Q: What does r²SCAN give for rhombohedral Cs2SnBr3Cl3 (R3m, No. 160) (1 + 1 superlattice) (remark: doubtful)?
A: The hole mass (harmonic mean over directions) is 1.255 m_e.

Q: What does GGA-PBEsol give for hexagonal LiScSeS (P-6m2, No. 187) (1 + 1 superlattice)?
A: The hole mass (harmonic mean over directions) is 0.640 m_e.

Q: What does GGA-PBE give for trigonal AlBNAs (P3m1, No. 156)?
A: The hole mass (harmonic mean over directions) is 0.318 m_e, the shear modulus (Hill average) is 102.2 GPa, the Young's modulus (Hill average) is 248.1 GPa, the elastic constant C11 is 323.9 GPa, the elastic constant C12 is 69.51 GPa and the elastic constant C13 is 46.24 GPa.

Task: estimate the GGA-PBE result for trigonal Zn2STe (P3m1, No. 156) (remark: doubtful: the gap is so narrow that the bands may be inverted).
Answer: hole mass (harmonic mean over directions) 0.223 m_e

Task: estimate the DFT-LDA result for cubic strontium titanium oxide (remark: doubtful).
Answer: hole mass (harmonic mean over directions) 1.070 m_e

Q: What does GGA-PBEsol give for monoclinic Zn4TeSeS2 (Pm, No. 6) (2 + 2 superlattice)?
A: The hole mass (harmonic mean over directions) is 0.317 m_e.

Task: estimate the GGA-PBEsol result for rhombohedral BaSrZnMoO6 (R-3m, No. 166) (2 + 2 superlattice) (remark: doubtful).
Answer: hole mass (harmonic mean over directions) 0.689 m_e

Q: What does GGA-PBE give for monoclinic SnGeSi2O8 (Pm, No. 6) (1 + 1 superlattice)?
A: The hole mass (harmonic mean over directions) is 1.419 m_e.

Q: What does GGA-PBEsol give for hexagonal Cd2SSe (P6_3mc, No. 186)?
A: The hole mass (harmonic mean over directions) is 0.212 m_e.

Q: What does r²SCAN give for trigonal HgZnSSe (P3m1, No. 156)?
A: The hole mass (harmonic mean over directions) is 0.205 m_e.

Q: What does GGA-PBE give for monoclinic InGaSeS (P2_1, No. 4) (2 + 2 superlattice)?
A: The hole mass (harmonic mean over directions) is 0.442 m_e.

Task: estimate the r²SCAN result for HfZrSn2O8 (P-1) (1 + 1 superlattice).
Answer: hole mass (harmonic mean over directions) 1.715 m_e

Q: What does GLLB-SC give for monoclinic PdAs2 (palladium diarsenide) (C2/c, No. 15)?
A: The hole mass (harmonic mean over directions) is 0.122 m_e.

Q: What does GLLB-SC give for rhombohedral Li2TaNbO6 (R3, No. 146) (1 + 1 superlattice)?
A: The hole mass (harmonic mean over directions) is 2.828 m_e.

Q: What does r²SCAN give for 4H-ZnSe (P63mc)?
A: The hole mass (harmonic mean over directions) is 0.296 m_e.
Experiment gives ZnSe (zincblende, F-43m) a hole mass of 0.6 m_e (300 K).

Task: estimate the r²SCAN result for orthorhombic Sr2BiTaO6 (Amm2, No. 38) (remark: doubtful).
Answer: hole mass (harmonic mean over directions) 1.918 m_e

Task: estimate the r2SCAN+rVV10 result for rhombohedral Cs2CdPbBr3Cl3 (R3m, No. 160) (1 + 1 superlattice).
Answer: hole mass (harmonic mean over directions) 0.577 m_e

Q: What does GGA-PBE give for tetragonal GaAlP2 (P-4m2, No. 115)?
A: The hole mass (harmonic mean over directions) is 0.284 m_e.

Task: estimate the GGA-PBE result for orthorhombic Sc4AlInN6 (Pmmn, No. 59) (2 + 2 superlattice).
Answer: hole mass (harmonic mean over directions) 0.479 m_e

Task: estimate the GGA-PBE result for Cs2Na2TeS (P21/m) (2 + 2 superlattice) (remark: doubtful).
Answer: hole mass (harmonic mean over directions) 1.151 m_e

Task: estimate the GLLB-SC result for cubic SiGeO4 (F-43m, No. 216) (1 + 1 superlattice) (remark: doubtful).
Answer: hole mass (harmonic mean over directions) 2.055 m_e

Q: What does LDA (VWN) give for Cs2HgPbF6 (P4/mmm) (1 + 1 superlattice)?
A: The hole mass (harmonic mean over directions) is 0.485 m_e.

Q: What does SCAN give for monoclinic Y2TaNbO8 (P2, No. 3) (1 + 1 superlattice)?
A: The hole mass (harmonic mean over directions) is 1.797 m_e.

Q: What does GLLB-SC give for hexagonal WMoSe2S2 (P-6m2, No. 187) (2 + 2 superlattice)?
A: The hole mass (harmonic mean over directions) is 0.778 m_e.

Q: What does PBE+D3 give for InBPSb (P3m1)?
A: The hole mass (harmonic mean over directions) is 0.205 m_e.

Task: estimate the r²SCAN result for monoclinic Pb3CdTe2Se2 (P2_1/m, No. 11) (2 + 2 superlattice).
Answer: hole mass (harmonic mean over directions) 0.241 m_e

Task: estimate the GGA-PBE result for trigonal ZnCdTe2 (P3m1, No. 156) (3 + 3 superlattice).
Answer: hole mass (harmonic mean over directions) 0.200 m_e

Q: What does MS2 give for monoclinic SnGeSSe (Pm, No. 6)?
A: The hole mass (harmonic mean over directions) is 0.350 m_e.

Task: estimate the GGA-PBE result for tetragonal Al2SbAs (P-4m2, No. 115) (1 + 1 superlattice).
Answer: hole mass (harmonic mean over directions) 0.177 m_e, shear modulus (Hill average) 33.41 GPa, Young's modulus (Hill average) 83.85 GPa, Poisson's ratio (Hill average) 0.255, Vickers hardness (empirical estimate) 5.045 GPa and longitudinal speed of sound in a polycrystal 5.111 km/s

Q: What does WC give for ScAlIn2N4 (P2/m) (1 + 1 superlattice)?
A: The hole mass (harmonic mean over directions) is 0.460 m_e.

Task: estimate the PBEsol+D3(BJ) result for hexagonal SnSiC2 (P6_3mc, No. 186).
Answer: hole mass (harmonic mean over directions) 0.475 m_e

Q: What does r2SCAN+D3(BJ) give for tetragonal Sr2SeS (P4/mmm, No. 123) (1 + 1 superlattice)?
A: The hole mass (harmonic mean over directions) is 0.505 m_e.